Computed values

| formula | symmetry | functional | result |
|---|---|---|---|
| Zr4C2SbSe | P-6m2 | r2SCAN | formation enthalpy -1.15 eV/atom |
| Ca2AsP | #160 | HSE06 | theoretical lowest direct bandgap 0.90 eV; theoretical energy gap including spin-orbit interaction 0.49 eV |
| NaMoO2(PO4) | #14 | r2SCAN | average Bader volume per Na atom 9.2 Å3; average Bader volume per Mo atom 8.9 Å3; average Bader volume per P atom 2.7 Å3; average Bader volume per O atom 15.5 Å3 |
| LuAlSi | Cmcm | r2SCAN | plasma energy 4.50 eV; vF,rms 7.37 ×10⁵ m/s; product of resistivity and mean free path 18.8 ×10⁻¹⁶ Ω m²; minimum unscreened plasma frequency 3.39 eV; largest principal plasma frequency 5.31 eV; ρλ along the most favorable axis 12.9 ×10⁻¹⁶ Ω m² |